First-principles data

Zr3RuPt2 [P4/mmm] by r2SCAN+D3(BJ)+SOC → DOS near EF (about ±0.4 eV) 0.695 states/eV per atom
orthorhombic CsIO₃ (cesium iodate) [#31] by DSH → optical absorption threshold at 10 per micron 5.522 eV, reflectance (589 nm) 9.684 %, refractive index at 589 nm 1.904, extinction coefficient at 589 nm 0.000, refractive index at 193 nm 2.336, extinction coefficient at 193 nm 0.802
tetragonal MoAlC [#129] by DFT-PBEsol → bulk resistivity × MFP, c direction 21.58 10⁻¹⁶ Ω m²
rhombohedral CdZn₄Se₃Te₂ [#160] by Stillinger-Weber (force field) → bulk elastic modulus 67 GPa